Computed values

MACE-MPA-0 (machine-learned potential) gives tetragonal Ni5SiP in P4/mmm an average volume per atom of 11.3 A^3/atom. PET-OMAD-S (machine-learned potential) predicts that orthorhombic Hg2Zn2SSeTe2 in Cmm2 has an average volume per atom of 27.3 A^3/atom. MS-B86bl predicts that V6PtSi in Pm-3 has an average volume per atom of 13.3 A^3/atom. HSE predicts that In2Ga2AlN5 in Imm2 has a calculated bandgap of 1.75 eV. HSE12s gives Mg3Zn2Te5 in I-4m2 a calculated minimum direct band gap of 2.674 eV. r²SCAN predicts that tetragonal Cu8Rh in I4/mmm has an a-axis lattice constant of 7.615 angstrom, a cell parameter along the c axis of 3.649 angstrom, a mass per unit volume of 9.595 g/cm³ and an average distance from each atom to its closest neighbor of 2.513 angstrom. PBEsol+DMFT gives TaNi2Ag in P4/mmm a maximum dynamically screened moment of a d shell in the paramagnetic state of 0.101 μ_B, a largest instantaneous d-shell moment m_inst of 1.045 μ_B and a m*/m_band of 1.220. HISS gives tetragonal W3TaHf4Si4 in I-42m a calculated bandgap of 0.00 eV. r²SCAN+SOC gives orthorhombic PtRhRuMo in Pmmm a formation energy per atom of -0.18 eV atom⁻¹. vdW-DF2 predicts that rhombohedral TiHfCN in R3m (lattice fixed to that of VTiCN) has a density of states within about 0.2 eV of the Fermi energy of 0.259 states/eV per atom, a Fermi velocity averaged over the Fermi surface of 7.386 10⁵ m/s, a ħω_p (directional average) of 6.770 eV, a ħω_p,ab of 6.699 eV, an intraband plasma frequency ωp (E ∥ c) of 6.910 eV and a directionally averaged resistivity–mean free path product of 8.629 10⁻¹⁶ Ω m². sX-LDA gives tetragonal HgLi2Se2 in I4/mmm a calculated bandgap of 0.84 eV. r²SCAN predicts that wurtzite MgTe in P6_3mc ((0001) biaxial strain, ε∥ = +3%, ε⊥ = 0) has an average distance from each atom to its closest neighbor of 2.841 angstrom, a shortest Te nearest-neighbour distance of 2.841 angstrom and a distance from Te to its farthest first-shell neighbor of 2.860 angstrom. r²SCAN gives monoclinic Ga6CdZn2Hf3 in C2/m an average volume per atom of 16.8 A^3/atom. rev-vdW-DF2 gives rhombohedral CuRb5SbAs in R3m (remark: without LO-TO splitting) a highest Γ-point phonon frequency of 251 cm^-1. HSE03 gives L12 Rh3Zr ((111)-plane biaxial strain: +2.4%) a wavenumber of the lowest-lying optical phonon at the Brillouin zone centre (negative if imaginary) of 142.9 cm^-1. PET-OMAD-S (machine-learned potential) predicts that monoclinic GaIn3BNP4 in Cm has an average volume per atom of 18.8 A^3/atom. r²SCAN+D3(BJ) gives KGaGeSe2S2 in C2 a low-frequency dielectric constant of 7.7. LAK predicts that AuCd-type PtMo (+1% axial strain in the [001] direction) has a density of states within about 0.2 eV of the Fermi energy of 0.573 states/eV per atom, a Fermi velocity averaged over the Fermi surface of 4.515 10⁵ m/s, a strain-induced change in total energy of 1.801 meV/atom and a σ (uniaxial, tension positive) of 3.866 GPa. HSE12 gives trigonal La3Sb2Te in P-3m1 an average volume per atom of 34.5 A^3/atom. r²SCAN predicts that cubic MoMgSrBaO6 in F-43m has an average high-frequency dielectric constant of 4.473, a long-wavelength index of refraction (isotropic average) of 2.115 and a birefringence n∥ − n⊥ relative to the optic axis of 0.000. HISS predicts that rhombohedral Pb5Se4Te in R-3m (at p = 2 GPa) has an average volume per atom of 29.0 A^3/atom. TASK predicts that rhombohedral Tl4PI in R-3m (lattice fixed to that of Cs4PI) has a calculated minimum direct band gap of 1.028 eV. Stillinger-Weber (force field) gives rhombohedral Zn5S4Te in R3m an elastic constant C44 of 25.10 GPa, a VRH Poisson's ratio of 0.352, a longitudinal sound speed in the polycrystalline material of 5.862 km/s, a polycrystalline shear wave velocity of 2.801 km/s and a Debye temperature from elastic wave velocities of 335.9 K. r²SCAN gives rhombohedral CuKCl2 in R-3m ((0001)-plane biaxial strain: +1%) a wavenumber of the lowest-lying optical phonon at the Brillouin zone centre (negative if imaginary) of 87.52 cm^-1, an average high-frequency dielectric constant of 2.229, a long-wavelength index of refraction (isotropic average) of 1.493 and a birefringence n∥ − n⊥ relative to the optic axis of 0.124. HSE predicts that monoclinic InAuTe4 in C2/m ((001)-plane biaxial strain: -1.5%) has a calculated bandgap of 0.00 eV. PET-MAD-S 1.6 (machine-learned potential) gives trigonal ScYCSe in P-3m1 a formation energy per atom of -1.39 eV atom⁻¹. r²SCAN predicts that Zn2Ge in Fm-3m has an average volume per atom of 17.7 A^3/atom. r²SCAN gives orthorhombic InTi2Hf in Pmmm a formation energy per atom of -0.12 eV atom⁻¹. rMS-RPBEl gives tetragonal TiPbO3 (sheared by +1.5% between the [001] and [100] axes) a strain-induced change in total energy of 0.340 meV/atom and a shearing stress of 0.527 GPa. LDA gives rhombohedral TlCaSeBr in R3m a formation energy per atom of -1.52 eV atom⁻¹. GGA-PBEsol predicts that tetragonal Ga3CoLa in I4mm has an intrinsic resistivity at 300 K of 47.7 μΩ cm. BLYP gives tetragonal FeMgO2 in P4/mmm an average volume per atom of 10.1 A^3/atom.